## rock-salt ScSb (Fm-3m), +2% uniaxial strain along [001]
LDA results
density of states within about 0.2 eV of the Fermi level: 0.189 states/eV per atom
mean Fermi velocity: 6.835 10⁵ m/s
energy relative to the unstrained cell: 4.662 meV/atom
uniaxial stress, positive in tension: 3.122 GPa

## ScBN2 (P-6m2)
r²SCAN results
density of states within about 0.2 eV of the Fermi level: 0.329 states/eV per atom
mean Fermi velocity: 1.919 10⁵ m/s

## Cu7GeSi (P3m1, #156), in the Co7GeSi lattice
GGA-PBE results
density of states within about 0.2 eV of the Fermi level: 0.232 states/eV per atom

## Ti2CoAl3 (P4mm, #99)
GGA-PBE results
density of states within about 0.2 eV of the Fermi level: 0.804 states/eV per atom

## TePF (P-6m2, #187)
r²SCAN+rVV10 results
density of states within about 0.2 eV of the Fermi level: 0.386 states/eV per atom

## MnNiSe2 (R-3m)
PBE+SOC results
remark: doubtful
density of states within about 0.2 eV of the Fermi level: 0.302 states/eV per atom
mean Fermi velocity: 4.326 10⁵ m/s
largest spin moment on one atom: 3.859 μB

## RbAu5 (P6/mmm), on the lattice of KAu5
GGA-PBE results
density of states within about 0.2 eV of the Fermi level: 0.218 states/eV per atom

## Ta3V (P2/m, #10), (001) plane strained biaxially by +1.6%
GGA-PBEsol results
density of states within about 0.2 eV of the Fermi level: 1.482 states/eV per atom
energy relative to the unstrained cell: 6.517 meV/atom
mean in-plane stress, positive in tension: 3.634 GPa

## ScAu2 (P6/mmm), at 3 GPa
GGA-PBEsol results
density of states within about 0.2 eV of the Fermi level: 0.795 states/eV per atom
mean Fermi velocity: 4.395 10⁵ m/s

## HfRuPtSi2 (I-4m2, #119)
WC results
density of states within about 0.2 eV of the Fermi level: 0.352 states/eV per atom

## NbMoS4 (R3m, #160), +1.6% [1-100] uniaxial strain, lateral dimensions fixed
LDA results
density of states within about 0.2 eV of the Fermi level: 0.416 states/eV per atom
energy relative to the unstrained cell: 3.059 meV/atom
uniaxial stress, positive in tension: 3.384 GPa

## CuPt2O3 (I4/mmm, #139)
LDA results
density of states within about 0.2 eV of the Fermi level: 0.584 states/eV per atom